Formula & Symmetry & Theory & Valence band complexity factor Nv*K* from HSE06 & HSE06 hole effective mass along the lightest direction [m_0] & HSE06 hole effective mass along the heaviest direction [m_0] & Minimum same-k energy spacing between the topmost valence band and the next near the valence band maximum in HSE06 [eV] & Assured HSE06 complexity factor for holes & Assured m*_DOS,h (HSE06) [m_0] \\
\hline
InSiAsSe & No. 160 & hybrid DFT (HSE06) & 4.2 & 0.13 & 1.84 & 0.90 & 4.2 & 0.88 \\
Sr4Sb2Se & Pbam & hybrid DFT (HSE06) & 2.5 & 0.31 & 9.29 & 0.00 & 2.5 & 1.19 \\